Computed values

formation of the NH3⁺ fragment ion via e⁻ + W(NH3) → W + NH3⁺ + 2e⁻ in the gas phase / CCSD(T)//ωB97X-D3(BJ) (remark: not checked against measurements; a ground state's spin is unsure) / reaction threshold energy from thermochemistry at 0 K 11.19 eV
InCl2(CO) + Cl⁺ + 2e⁻ channel in the electron ionization of gas-phase InCl3(CO) / PBE0-D3(BJ)//ωB97X-D3(BJ) (remark: not checked against measurements) / reaction threshold energy from thermochemistry at 0 K 16.72 eV
gas-phase dissociative electron attachment e⁻ + Hacnac → CH3NHC(CH2)CHC(O)CH3⁻ + H, parent molecule: 4-methylamino-3-penten-2-one / CCSD(T)//ωB97X-D3(BJ) (remark: not checked against measurements) / reaction threshold energy from thermochemistry at 0 K 2.00 eV
gas-phase dissociative ionization e⁻ + Ni(iPr-amd) → Ni + iPr-amd⁺ (rearranged) + 2 e⁻, iPr-amd: N,N'-diisopropylacetamidinato / PBE0-D3(BJ)//ωB97X-D3(BJ) (remark: not checked against measurements) / reaction threshold energy from thermochemistry at 0 K 8.70 eV
gas-phase dissociative ionization e⁻ + VEtCl3 → VCl3 + C2H5⁺ + 2 e⁻ / r²SCAN-D4//ωB97X-D3(BJ) (remark: not checked against measurements) / reaction threshold energy from thermochemistry at 0 K 10.11 eV
gas-phase NiCl⁺ production via e⁻ + NiCl(NH2) → NiCl⁺ + NH2 + 2e⁻ / PBE0-D3(BJ)//ωB97X-D3(BJ) (remark: not checked against measurements) / reaction threshold energy from thermochemistry at 0 K 12.23 eV
the gas-phase ion-pair formation e⁻ + FeBr2(CO)4 → FeBr(CO)4⁺ + Br⁻ + e⁻ / r²SCAN-D4//ωB97X-D3(BJ) (remark: not checked against measurements; a ground state's spin is unsure) / reaction threshold energy from thermochemistry at 0 K 6.95 eV
gas-phase dissociative ionization e⁻ + SiH3(NEt2) → SiH2(NEt2) + H⁺ + 2 e⁻ / B2GP-PLYP-D3(BJ)//ωB97X-D3(BJ) (remark: not checked against measurements) / reaction threshold energy from thermochemistry at 0 K 17.26 eV
gas-phase ion-pair formation e⁻ + SiCl2(SMe2) → SiCl2⁻ + Me2S⁺ + e⁻ / ωB97M-V//ωB97X-D3(BJ) (remark: not checked against measurements) / reaction threshold energy from thermochemistry at 0 K 8.20 eV
gas-phase dissociative ionization e⁻ + Si(OH)2(OEt) → Si(OH)(OEt)⁺ + OH + 2 e⁻ / ωB97M-V//ωB97X-D3(BJ) (remark: not checked against measurements) / reaction threshold energy from thermochemistry at 0 K 11.91 eV
gas-phase EI fragmentation CBr2I2 + e⁻ → [CBr2I]⁺ + I + 2e⁻ / CCSD(T)//ωB97X-D3(BJ) / reaction threshold energy from thermochemistry at 0 K 9.30 eV
process CoH2Cl(g) + e⁻ → CoH2⁺(g, rearranged) + Cl(g) + 2e⁻ / ωB97M-V//ωB97X-D3(BJ) (remark: not checked against measurements; unsure, as CCSD(T) disagrees; a ground state's spin is unsure; a species has a lower, rearranged form) / reaction threshold energy from thermochemistry at 0 K 9.60 eV
gas-phase dissociative ionization e⁻ + In(OEt)3 → In(OEt)2 + OEt⁺ (rearranged) + 2 e⁻ / ωB97M-V//ωB97X-D3(BJ) (remark: not checked against measurements) / reaction threshold energy from thermochemistry at 0 K 9.19 eV
the gas-phase dissociative electron attachment e⁻ + SnMe3(tBu) → SnMe3 + tBu⁻ / ωB97M-V//ωB97X-D3(BJ) (remark: not checked against measurements) / reaction threshold energy from thermochemistry at 0 K 2.73 eV
HOPO2OH + H⁺ + 2e⁻ channel in the electron ionization of gas-phase H3PO4, parent molecule: phosphoric acid / B2GP-PLYP-D3(BJ)//ωB97X-D3(BJ) (remark: not checked against measurements) / reaction threshold energy from thermochemistry at 0 K 18.35 eV
reaction B2(OH)4(g) + e⁻ → HOB(OH)B(O)OH(g) + H⁻(g), parent molecule: tetrahydroxydiboron / ωB97M-V//ωB97X-D3(BJ) (remark: not checked against measurements) / reaction threshold energy from thermochemistry at 0 K 3.77 eV
reaction SiHFBr2(g) + e⁻ → SiHFBr(g) + Br⁻(g) / B2GP-PLYP-D3(BJ)//ωB97X-D3(BJ) (remark: not checked against measurements) / reaction threshold energy from thermochemistry at 0 K 0.77 eV
the gas-phase dissociative electron attachment e⁻ + AsH2(NCO) → AsH2⁻ + NCO / ωB97M-V//ωB97X-D3(BJ) (remark: not checked against measurements) / reaction threshold energy from thermochemistry at 0 K 1.95 eV
gas-phase ion-pair formation e⁻ + Hf(OMe)3(SMe) → Hf(OMe)2(SMe)⁺ + OCH3⁻ + e⁻ / PBE0-D3(BJ)//ωB97X-D3(BJ) (remark: not checked against measurements) / reaction threshold energy from thermochemistry at 0 K 9.63 eV
gas-phase ion-pair formation e⁻ + TaMeCl4 → TaMeCl3⁺ + Cl⁻ + e⁻ / ωB97M-V//ωB97X-D3(BJ) (remark: not checked against measurements) / reaction threshold energy from thermochemistry at 0 K 7.06 eV
gas-phase dissociative electron attachment e⁻ + tBuCHO → (CH3)2CCHO + CH3⁻, parent molecule: 2,2-dimethylpropanal / PBE0-D3(BJ)//ωB97X-D3(BJ) (remark: not checked against measurements) / reaction threshold energy from thermochemistry at 0 K 3.03 eV
I⁻ formation from gaseous AsI3 by electron-induced ion-pair dissociation, leaving AsI2⁺ / B2GP-PLYP-D3(BJ)//ωB97X-D3(BJ) (remark: not checked against measurements) / reaction threshold energy from thermochemistry at 0 K 6.95 eV
gas-phase dissociative electron attachment e⁻ + InMe(NEt2) → In(NEt2) + CH3⁻ / r²SCAN-D4//ωB97X-D3(BJ) (remark: not checked against measurements) / reaction threshold energy from thermochemistry at 0 K 0.83 eV
gas-phase ion-pair formation e⁻ + GeH2(NMe2) → GeH2⁻ + NMe2⁺ + e⁻ / r²SCAN-D4//ωB97X-D3(BJ) (remark: not checked against measurements; a ground state's spin is unsure; the ion is taken intact, though it has a lower isomer) / reaction threshold energy from thermochemistry at 0 K 9.47 eV
Cl⁻ formation from gaseous WClBr4 by electron-induced ion-pair dissociation, leaving WBr4⁺ / ωB97M-V//ωB97X-D3(BJ) (remark: not checked against measurements) / reaction threshold energy from thermochemistry at 0 K 6.96 eV
I⁻ formation from gaseous ReI2 by electron-induced ion-pair dissociation, leaving ReI⁺ / B2GP-PLYP-D3(BJ)//ωB97X-D3(BJ) (remark: not checked against measurements) / reaction threshold energy from thermochemistry at 0 K 8.01 eV
dissociative electron attachment to gas-phase ZrI4 yielding ZrI3⁻ + I / ωB97M-V//ωB97X-D3(BJ) (remark: not checked against measurements; a ground state's spin is unsure) / reaction threshold energy from thermochemistry at 0 K 1.29 eV
the gas-phase dissociative ionization e⁻ + PO2F → POF + O⁺ + 2 e⁻ / r²SCAN-D4//ωB97X-D3(BJ) (remark: not checked against measurements) / reaction threshold energy from thermochemistry at 0 K 18.58 eV
gas-phase dissociative electron attachment e⁻ + GaCl3(SMe2) → GaCl2(SMe2)⁻ + Cl / r²SCAN-D4//ωB97X-D3(BJ) (remark: not checked against measurements) / reaction threshold energy from thermochemistry at 0 K 2.02 eV
gas-phase EI fragmentation OsOF + e⁻ → [OsF]⁺ + O + 2e⁻ / r²SCAN-D4//ωB97X-D3(BJ) (remark: not checked against measurements) / reaction threshold energy from thermochemistry at 0 K 14.92 eV
Br⁻ formation from gaseous BBr2(SH) by electron-induced ion-pair dissociation, leaving BBr(SH)⁺ / PBE0-D3(BJ)//ωB97X-D3(BJ) (remark: not checked against measurements) / reaction threshold energy from thermochemistry at 0 K 8.13 eV
TeF4 + O⁺ + 2e⁻ channel in the electron ionization of gas-phase TeOF4 / ωB97M-V//ωB97X-D3(BJ) (remark: not checked against measurements) / reaction threshold energy from thermochemistry at 0 K 15.42 eV